{"formula": "LaCu2 (10-11) grown on FeSi (100)", "xc": "r²SCAN+rVV10", "shortest distance across the interface [Å]": 2.25, "interface dipole [eV]": -1.52}
{"formula": "Cmcm Y3Ge4(001) on P-4m2 InGaSb2(100) [zincblende (110)]", "xc": "r²SCAN+rVV10 with HSE06 band edges", "remark": "this method failed a lab check: a barrier's change between two metals on one substrate", "electron injection barrier [eV]": 0.186, "hole injection barrier [eV]": -0.0738}